Calculated properties

[r2SCAN+rVV10//rev-vdW-DF2] CH3C(ads) on Rh(211) (remark: the same calculation in rev-vdW-DF2 missed its lab check; the slab's lower magnetic state isn't used): formation energy relative to CH4(g) and H2(g) = 1.00 eV
[optB88-vdW//rev-vdW-DF2] SiClI adsorbed on Si-terminated NiSi2(111) (remark: the same calculation in rev-vdW-DF2 missed its lab check; some starts fell apart, so it may be short-lived): formation energy ΔE_f with respect to gaseous HCl, SiH4, HI and H2 = -2.11 eV
[r2SCAN] interstitial H2O (molecular or as 2 OH) in a-In-Ga-Zn-O with In:Ga:Zn = 2:1:1, mean over sites beside voids, Fermi level at the conduction band minimum, against water vapour (remark: a learned potential made the glass; not checked against measurements, and a related check on crystals missed; without dispersion): formation energy (charge 0, as two hydroxyls) = -1.20 eV, formation energy (charge 0, as a whole molecule) = -0.68 eV
[optB88-vdW//rev-vdW-DF2] CuOCp adsorbed on Cu(111) (remark: the same calculation in rev-vdW-DF2 missed its lab check): energy of formation from Cu(s), CH4(g), H2O(g) and H2(g) = 6.29 eV